DFT results

transition-state theory on rev-vdW-DF2//r2SCAN+rVV10 run on OH-terminated amorphous SiO2 (4.1 OH nm⁻²), reaction [C4H9O3P]H* + MoO2Cl2 → [C4H9O3P]MoO2Cl* + HCl at a full inhibitor layer of butylphosphonic acid (bound by BuPO3H2 + OH* → PC4H10O3* + H2O; 3.4 per nm²), supercell area 1.45 nm², p_gas = 10 Pa (remark: not checked against measurements; one patch of a glass that a learned potential made; the slab has a lower form; with estimated vibrations) finished: Arrhenius activation energy of the reaction from the adsorbed state (400 °C) = 0.50 eV, log10 of the rate constant of the reaction from the adsorbed state in s⁻¹ (400 °C) = 9.5, log10 of the reaction probability per collision (400 °C) = -3.5
transition-state theory on optB88-vdW//r2SCAN+rVV10 run on bare ruthenium(0001), reaction Hf(NMe2)4 → C8H23HfN4* + H* (by C-H scission; Hf(NMe2)4 = tetrakis(dimethylamido)hafnium), supercell area 1.01 nm², p_gas = 10 Pa (remark: r2SCAN+rVV10 missed its lab check on sticking probabilities; crowded by its periodic images) finished: Arrhenius activation energy of the reaction from the adsorbed state (250 °C) = 0.38 eV, log10 of the rate constant of the reaction from the adsorbed state in s⁻¹ (250 °C) = 9.5, log10 of the reverse rate constant in s⁻¹ (250 °C) = 5.0, log10 of the reaction probability per collision (250 °C) = 0.0
transition-state theory on HSE06-D3(BJ)//r2SCAN+rVV10 run on amorphous Si3N4 with 4.3 NH2 and 4.3 NH per nm², reaction [C4H11N]* + MoO2Cl2 → [C4H11N]·MoO2Cl2 at a full inhibitor layer of butylamine (bound by BuNH2 → C4H11N*; 1.7 per nm²), 1.16 nm² cell, gas at 10 Pa (remark: not checked against measurements; an unconfirmed saddle; its edge-sharing tetrahedra may be unusually reactive; one patch of a glass that a learned potential made; the slab has a lower form; with estimated vibrations) finished: Arrhenius activation energy of the reaction from the adsorbed state (400 °C) = 0.79 eV, log10 of the rate constant of the reaction from the adsorbed state in s⁻¹ (400 °C) = 7.3, log10 of the reverse rate constant in s⁻¹ (400 °C) = 9.6, log10 of the reaction probability per collision (400 °C) = 0.0
transition-state theory on r2SCAN+rVV10 run on amorphous Al2O3 with 7.2 OH per nm², reaction C6H5S* + H2 → PhSH + H* at a full inhibitor layer of benzenethiol (bound by PhSH + OH* → C6H5S* + H2O; 2.7 per nm²), 1.11 nm² cell, gas at 10 Pa (remark: this method missed its lab check on layers' densities and losses; a higher saddle may lie on the way; includes a surface proton's move; one patch of a glass that a learned potential made; other bonds change too; the reference surface relaxed to a lower form; the slab has a lower form) finished: Arrhenius activation energy of the reaction from the adsorbed state (250 °C) = 1.24 eV, log10 of the prefactor of the reaction from the adsorbed state in s⁻¹ (250 °C) = 11.1, log10 of the rate constant of the reaction from the adsorbed state in s⁻¹ (250 °C) = -0.9